Q: What does HSE06 give for AgCl6V [R-3]?
A: The calculated smallest direct band-gap energy E_g,dir is 1.28 eV.

Task: estimate the r²SCAN result for LiEuTi2O6 [R3].
Answer: calculated smallest direct band-gap energy E_g,dir 0.55 eV

Q: What does HSE06 give for perovskite GaLuO3?
A: The calculated smallest direct band-gap energy E_g,dir is 5.72 eV, the density ρ is 9.08 g/cm³ and the decomposition energy ΔE_d (compound minus competing phases) is 48 meV/atom.
Experiment gives GaLuO3 (phase not stated) a density of 8.8 g/cm³.

Q: What does r²SCAN+U give for MnO5SiV [Cc]?
A: The calculated smallest direct band-gap energy E_g,dir is 1.08 eV.

Task: estimate the HSE06 result for lead sulphate [I41/a].
Answer: calculated smallest direct band-gap energy E_g,dir 5.52 eV

Task: estimate the HSE06 result for CeS7Sr3 [Imm2].
Answer: calculated smallest direct band-gap energy E_g,dir 2.04 eV

Q: What does r²SCAN give for MnZnSi2As4 [Pmc21]?
A: The calculated smallest direct band-gap energy E_g,dir is 0.73 eV.

Task: estimate the r²SCAN result for BeLiSb [F-43m].
Answer: calculated smallest direct band-gap energy E_g,dir 2.25 eV